DFT results

wurtzite gallium nitride (space group P6₃mc, hexagonal), substitutional Mn impurity at the Ga site paired with a substitutional As impurity at the N site (MnGa–AsN), charge -1, spin 5/2, about C3v symmetry, nucleus: N with 4 Ga at 1.96 to 1.99 Å, 2.68 Å from the atom with the most spin | r²SCAN on HSE06 geometries | ¹⁴N NQCC 0.11 MHz | site spin magnetisation (Voronoi-cell integration) 0.048 electrons
w-aluminum nitride, Al monovacancy paired with a substitutional S impurity at the N site (VAl–SN), charge -1, spin 1/2, about C1 symmetry, nucleus: N with 3 Al at 1.87 to 1.89 Å, with the most spin | r²SCAN on HSE06 geometries | ¹⁴N NQCC 5.22 MHz | site spin magnetisation (Voronoi-cell integration) 0.795 electrons
h-boron nitride (space group P6₃/mmc, hexagonal), substitutional Be impurity at the B site paired with a substitutional Al impurity at the B site (BeB–AlB), at the measured lattice, charge 0, spin 1/2, about C1 symmetry, nucleus: N with 2 B at 1.41 Å and 1 Be at 1.55 Å, 2.55 Å from the atom with the most spin | r²SCAN on HSE06 geometries | ¹⁴N NQCC -1.78 MHz | site spin magnetisation (Voronoi-cell integration) 0.070 electrons